{"formula": "reactant complex of the gas-phase protolysis Ta((CH3)3CN)(N(CH3)2)3 + H2O2 → Ta((CH3)3CN)(N(CH3)2)2(OOH) + HN(CH3)2", "case": "multiplicity: singlet", "xc": "r2SCAN-D4//ωB97X-D3(BJ)", "remark": "not checked against measurements", "relative enthalpy at 298 K (vs. separated reactants) [kJ mol⁻¹]": -42.3}
{"formula": "the gas-phase silylation ZrF4 + SiHCl3 → Zr(SiCl3)F3 + HF", "xc": "r2SCAN-D4//ωB97X-D3(BJ)", "remark": "not checked against measurements; DFT didn't confirm the whole path", "H(TS) − ΣH(isolated starting reactants) at 298 K for step 1 of 2 on the singlet path [kJ mol⁻¹]": 156.4}
{"formula": "alpha-aluminium oxide", "sg": "No. 167", "case": "interstitial Pt (Pt_i), total spin moment of 1 μB in the +1 charge state and 0 μB in the 0 charge state", "xc": "r2SCAN + one-dimensional multiphonon theory with HSE06 coupling", "remark": "one vibration describes it poorly; other routes probably dominate; such values missed their lab check badly, and real capture can be far faster", "σ_n (direct multiphonon, 300 K, q = +1) [cm²]": 3.3e-23}
{"formula": "Si-doped AlAs (F-43m, 6.8×10²⁰ cm⁻³, 3.12% of As sites substituted)", "case": "neutral dopants in a periodic supercell, undoped r2SCAN lattice parameters, without SOC", "xc": "r²SCAN", "remark": "the same calculation in HSE06 missed its lab check", "optical effective mass of the undoped host at the same hole concentration in the rigid-band approximation [m_0]": 0.552, "unscreened plasma energy of the undoped host in the rigid-band approximation at the same hole concentration [eV]": 1.31}
{"formula": "rhodium aluminide", "sg": "No. 221", "case": "vacancy-assisted Fe migration, substituting for Rh, as a complex with a vacant Rh site", "xc": "optB86b-vdW on r2SCAN geometries", "remark": "not checked against measurements; an upper bound; activation energies built on it missed their lab check", "migration barrier in all three dimensions [eV]": 3.79, "E_saddle,max (solute hops) − E_min (solute–vacancy pair) [eV]": 3.62}
{"formula": "bare GaN(10-10)", "case": "band of the Ga-Cl stretch of Cl bonded to Ga (one mode per cell) at the reacting site after the step MoO2Cl2 → MoO2Cl* + Cl*, 1.0 nm² cell", "xc": "rev-vdW-DF2", "remark": "not checked against measurements; the product may have lower forms", "I_IR per cell (E ⊥ surface) [km/mol]": 8.6}
{"formula": "bare GaP(110)", "case": "etch step *PH2 + *PH → *P + PH3(g) (PH3 forming from PH2 and a neighbouring PH; once the site has reacted with 3 HBr), 1.25 nm² cell", "xc": "transition-state theory on rev-vdW-DF2//r2SCAN+rVV10", "remark": "not checked against measurements; the initial surface may have a lower form; the products lie above the transition state", "base-10 logarithm of the rate constant k (s⁻¹) for crossing the activation barrier at 25 °C": -16.0, "base-10 logarithm of the rate constant k (s⁻¹) for crossing the activation barrier at 250 °C": -3.1, "base-10 logarithm of the rate constant k (s⁻¹) for crossing the activation barrier at 600 °C": 3.7}
{"formula": "aqueous cleavage of the Si-O bond of Si(CH2NH2)(OH)2-OSiH3 (a cluster model of a low-k film or a silane's monolayer) by HF with H3O⁺", "case": "3 more waters included explicitly, 1 mol dm⁻³ etchant with its components already associated, proceeds associatively", "xc": "ωB97M-V/SMD//B3LYP-D4", "remark": "this method missed its lab check", "free energy of the pre-reaction complex with respect to the isolated reactants at 25 °C [kJ mol⁻¹]": -51.3, "first transition-state free energy referenced to the reactants at infinite separation (silicon–fluorine bond formation, 25 °C) [kJ mol⁻¹]": -24.8, "Gibbs energy change from the separated reactants to the first intermediate (adduct) at 25 °C [kJ mol⁻¹]": -42.7, "G_rel of intermediate 2 (adduct, 25 °C, reference: reactants at infinite separation) [kJ mol⁻¹]": -39.2, "TS3 free energy vs. free reactants (Si-O bond rupture, 25 °C) [kJ mol⁻¹]": -39.1, "Gibbs free energy of the product complex relative to the separated reactants at 25 °C [kJ mol⁻¹]": -61.1}
{"formula": "amorphous SiO2 with 2.1 OSiMe3 and 2.1 OH per nm²", "case": "Hf atom (bonded to 4 F, and to 2 O of the surface) of intact adsorbed HfF4, coverage 0.69 per nm²", "xc": "PBEsol ΔSCF on r2SCAN+rVV10 geometries", "remark": "not checked against measurements; one small patch, and a learned potential made the glass; the surface is metastable, as it has a lower form; less sure for a transition metal in a compound", "ΔE_B(Hf 4f7/2) relative to Hf bound to 4 F in HfF4(g) [eV]": -2.76}
{"formula": "zinc-blende SiGe", "case": "interstitial Mn (Mn_i), an ordered alloy, charge 0, spin 3/2, about C3v symmetry, nucleus: Si with 4 Ge at 2.40 Å, 4.59 Å from the atom with the most spin, mean of 6 alike", "xc": "r2SCAN on HSE06 geometries", "remark": "the ground state is unsure; the isotropic part lacks core polarization", "Fermi-contact hyperfine coupling a for silicon-29 [MHz]": 1.08, "²⁹Si anisotropic HFCC A_aniso (A∥ = A_iso + 2A_aniso) [MHz]": -0.29}
{"formula": "intermediate of the gas-phase ligand exchange Ta(N(CH3)2)5 + BH3 → TaH(N(CH3)2)4 + BH2N(CH3)2", "case": "on the singlet surface, new bonds made with the old ones still present", "xc": "ωB97X-D3(BJ)", "ΔS with respect to the free reactants at 298 K and 1 bar [J/(mol K)]": -167.2, "tantalum–boron interatomic distance for the additional bond joining the reactants [Å]": 2.62, "bond order (Mayer) of the additional Ta···B bonding interaction between the reactants": 0.25, "sum of Hirshfeld atomic charges Σq over the fragment from reactant 1 [e]": 0.26}
{"formula": "amorphous Ti60Al15C25", "case": "melt-quenched", "xc": "PBEsol", "remark": "some light atoms bonded to each other; a learned potential made the glass", "mass per unit volume [g/cc]": 4.33}
{"formula": "rutile TiO2 with 1 Lu for Ti and 1 F for O in 16 formula units", "case": "lowest arrangement found, stress-free, space group Cm, the ideal rutile cell's axes a ≤ b, single domain at 0 K and fixed strain", "xc": "LDA", "remark": "the same calculation in r2SCAN+rVV10 missed its lab check; the rutile cell can't hold a distortion that may lower it; functionals disagree over twofold along one direction; the cell is polar, so this may be a frozen ferroelectric's response; undoped rutile TiO2 comes out much too soft", "lowest principal value of the static dielectric constant κ": 247, "intermediate principal static dielectric constant": 398, "highest principal value of the static permittivity tensor": 580}
{"formula": "reaction Hf(CH3O)(MeCp)2N* → Hf(MeCp)2N* + CH3O* on Hf/N-terminated HfN(100)", "xc": "RPBE//rev-vdW-DF2", "remark": "this method puts whole depositions too far uphill; an adsorbate's ring lies on the surface, and has nearly left its metal", "surface reaction energy ΔE, each adsorbate in its own cell [eV]": 0.40}
{"formula": "amorphous InGaZnO4 with 6.9 OH per nm²", "case": "band of the O-H stretch of weakly hydrogen-bonded OH bonded to two Zn (one mode per cell) at the reacting site after the step O-H* + HfCl4 → O-HfCl3* + HCl, 1.2 nm² cell", "xc": "r2SCAN+rVV10", "remark": "such values missed their lab check in r2SCAN+rVV10; one small patch, and a learned potential made the glass; the product may have lower forms", "harmonic frequency ω [cm-1]": 3718, "harmonic frequency with H replaced by D [cm-1]": 2707}
{"formula": "aqueous cleavage of the Si-O bond of Si(CH3)2-O in the ring Si(CH3)2O(SiH2O)3 (a cluster model of a low-k organosilicate) by HF with H3O⁺", "case": "direct mechanism with no adduct intermediate, 3 additional explicit waters, preformed etchant complex at 1 mol/L", "xc": "LC-ωPBE-D3(BJ)/SMD//B3LYP-D4", "remark": "this method missed its lab check; the change with temperature is unreliable", "log10 k (Eyring, per bond, k in s⁻¹, 80 °C, 1 M preassociated etchant)": -2.0}
{"formula": "bare cubic TaN(100), distorted", "case": "S atom (bonded to H and C, and to Ta of the surface) of intact adsorbed MeSH, coverage 0.65 per nm²", "xc": "r2SCAN+rVV10", "remark": "the thin slab distorts; the surface is metastable, as it has a lower form", "d_S-H [Å]": 1.36, "d_S-C [Å]": 1.81, "adsorbate–substrate bond distance d(S–Ta) [Å]": 2.62, "height z (z = 0 at the top heavy atom of the adsorbate-free surface) [Å]": 2.0}
{"formula": "a single Pt adatom on Ir(111) under 3% of biaxial compression", "xc": "transition-state theory on PBEsol with r2SCAN+rVV10's prefactor", "remark": "not checked against measurements", "Γ_hop per path in the easiest direction at 25 °C [s⁻¹]": 4.5e+07, "Γ_hop per path in the easiest direction at 100 °C [s⁻¹]": 3.7e+08, "Γ_hop per path in the easiest direction at 250 °C [s⁻¹]": 4.2e+09, "Γ_hop per path in the easiest direction at 400 °C [s⁻¹]": 1.6e+10}
{"formula": "amorphous In-Ga-Zn oxide (In:Ga:Zn = 1:1:2)", "case": "Zn atom (bonded to 4 O; 3.51 Å from the defect) at an O vacancy (charge 0; the missing O was bonded to 1 Ga and 2 Zn; nearest metals Zn at 1.6 Å, Ga at 1.6 Å, Zn at 2.1 Å, Zn at 3.3 Å and Ga at 3.3 Å)", "xc": "HSE06 on r2SCAN geometries", "remark": "such values missed their lab check; a learned potential made the glass; includes a lasting rearrangement of the glass", "C_Q(⁶⁷Zn) [MHz]": -15.8}
{"formula": "an O vacancy near the interface of Al2O3 on In-terminated InAs(001)", "case": "0.4 Å into the amorphous Al2O3 from interface 1, the upper cation-terminated (001) face of InAs against Al2O3, total charge 0, reaction: the O vacancy + H2 → 2 H on its cations", "xc": "HSE06 + transition-state theory with a kT/h prefactor", "remark": "one path at one site in one model; the H2 is bound to the site; an end point may not be fully relaxed; may include a change elsewhere in the stack; not checked against measurements", "zero-point-corrected log10 of the reverse reaction rate in s⁻¹ at 125 °C": 0.5, "zero-point-corrected log10 of the reverse reaction rate in s⁻¹ at 400 °C": 5.8}
{"formula": "indium gallium oxide (amorphous, 1 In per 5 Ga)", "case": "O atom (bonded to 3 Ga; 3.60 Å from the defect) at an O vacancy holding two H (charge 0; as two H on metals; the missing O was bonded to 1 In and 2 Ga; nearest metals Ga at 2.0 Å, In at 2.0 Å, Ga at 2.4 Å, Ga at 3.0 Å and Ga at 3.2 Å)", "xc": "HSE06 on r2SCAN geometries", "remark": "such values missed their lab check; a learned potential made the glass", "C_Q (e²qQ/h) of ¹⁷O [MHz]": 5.78}
{"formula": "SiH4* dissociation to SiH3* + H* on the (112) face of Si-terminated tetragonal WSi2 carrying 4.8 CH3 per nm²", "case": "surface cell area 1.24 nm²", "xc": "r2SCAN+rVV10//rev-vdW-DF2", "remark": "not checked against measurements", "surface reaction energy ΔE, each adsorbate in its own cell [eV]": -0.43}
{"formula": "In-Ga-Zn oxide (amorphous, 1:4:1 metal atomic ratio)", "case": "Ga atom (bonded to 5 O; 3.28 Å from the defect) at interstitial H (charge -1; as H on metal; nearest metals Ga at 1.5 Å, Ga at 2.6 Å, Ga at 2.6 Å, In at 2.9 Å and Zn at 3.2 Å)", "xc": "r²SCAN", "remark": "not checked against measurements; a learned potential made the glass; usually not the lowest form at this charge; includes a lasting rearrangement of the glass; without the cell's charged background, about 0.2 eV higher per unit of positive charge; with the core hole its sign may differ", "Ga 1s binding energy shift in the initial-state approximation, relative to the Ga mean in the pristine film [eV]": -0.23, "defect-induced initial-state shift in the Ga 1s binding energy of the same atom [eV]": -0.29}
{"formula": "FeF3(01-12), fivefold site", "case": "reaction FeCl2* + F* + SiCl4(g) → FeCl3* + SiFCl3(g) at a top Fe atom (originally bonded to 5 F), 1.33 nm² surface cell", "xc": "RPBE//r2SCAN+rVV10", "remark": "not checked against measurements; a state may be metastable", "ΔE_rxn for the ligand-uptake step [eV]": -0.38}
{"formula": "3C-SiC", "sg": "F-43m", "case": "B on Si's site next to P on Si's site, 3C polytype, charge 0, Cs symmetry, local vibrational mode: the highest of 4, mostly of atoms other than the defect's P and B, in a phonon gap", "xc": "r²SCAN", "remark": "its lab check passed, but had no case like this", "harmonic frequency ω [cm-1]": 721}
{"formula": "InAlP2(P-4m2):Si_P 6.25%, 1.4×10²¹ cm⁻³", "case": "neutral dopants arranged periodically in an ordered alloy, fixed undoped r2SCAN cell, without spin-orbit interaction", "xc": "LAK on r2SCAN geometries", "remark": "the same calculation in HSE06 missed its lab check", "calculated doping-induced band gap change between the host-like band edges [eV]": -0.234}
{"formula": "In_Hf point defect close to the interface of amorphous HfO2 on amorphous In3GaZn2O8", "case": "6-coordinated site (all O) in amorphous HfO2, 5.6 Å away from interface 2", "xc": "HISS", "remark": "one site in one model; involves a charge at which the stack's own anions bond to each other; the same calculation in HSE06 missed its lab check", "Fermi level above the amorphous In3GaZn2O8 VBM at which charge states +1 and -1 have equal formation energy [eV]": 1.75}
{"formula": "indium zinc oxide (amorphous, 5 In per 1 Zn)", "case": "O atom (neighbours Zn at 2.05 Å (which has 4 O), In at 2.09 Å (6 O), In at 2.09 Å (6 O), In at 2.19 Å (6 O)), pristine, quenched model 2, 1 eV broadening, energies calibrated against the measured ZnO peak", "xc": "r2SCAN with half a core hole", "remark": "such values missed their lab check; a learned potential made the glass", "O K-edge absorption onset at a cross section of 0.25 Mb [eV]": 531.60, "centroid energy of the O K-edge absorption spectrum between 528 and 548 eV [eV]": 538.91, "position of the 1st of 3 absorption peaks at the O K edge [eV]": 533.2, "O K-edge photoabsorption peak location (no. 2 of 3) [eV]": 536.8, "energy of the 3rd of 3 peaks in the O K-edge XAS spectrum [eV]": 540.7}
{"formula": "Ru(tmm)(CO)3 adsorbed on Al-terminated RuAl(100) precovered with 3.1 CH3CH(CH2)CH3 per nm²", "case": "1.61 nm² cell, tmm: trimethylenemethane", "xc": "RPBE//rev-vdW-DF2", "remark": "the same calculation in rev-vdW-DF2 missed its lab check on clean surfaces", "binding energy to the surface (negative if bound) [eV]": 1.55, "ΔE_ads relative to the clean surface (positive = weaker adsorption) [eV]": 1.80}
{"formula": "cyclo[CH(SiI3)CHCHCHCH](ads) → Cp(ads) + SiI3(ads) on NiSi(010) with Ni/Si termination (b < a < c setting)", "xc": "rev-vdW-DF2", "remark": "this method missed its lab check", "E_a from the adsorbed reactant [eV]": 0.98, "apparent activation barrier, referenced to the gas-phase reactant [eV]": -1.57}
{"formula": "hydroxylated m-HfO2(-111) with terminal and bridging OH coverages of 2.3 and 2.3 nm⁻²", "case": "surface Hf atom (bonded to 6 O, and to O of the adsorbate; 1.5 Å below the adsorbate-free surface's top heavy atom) beside the adsorbed product of the step O-H* + O-MoO2Cl* → (O)2MoO2* + HCl (earlier: MoO2Cl2 binds at O-H and loses Cl as HCl), surface coverage 0.76 nm⁻²", "xc": "r2SCAN ΔSCF on r2SCAN+rVV10 geometries", "remark": "its lab check passed, but had no case like this; the product may have lower forms; less sure for a transition metal in a compound", "ΔE_B(Hf 4f7/2) relative to the substrate line [eV]": 0.07, "initial-state contribution to the Hf 4f7/2 core-level shift relative to the substrate peak [eV]": -0.04, "final-state (screening) contribution to the Hf 4f7/2 binding energy shift from the substrate line [eV]": 0.11}
{"formula": "Y atom dissolved interstitially in amorphous SiBCN with 8% H content", "case": "defect charge +1, E_F at mid-gap, mean over cells (lowest-energy site in each)", "xc": "r²SCAN", "remark": "not checked against measurements; the glass is a bond-switching model; the guest binds to a flaw of the glass in some cells; the glass settled further in some cells", "E_sol vs. bulk Y [eV]": -3.61, "solution energy relative to a free yttrium atom [eV]": -7.72}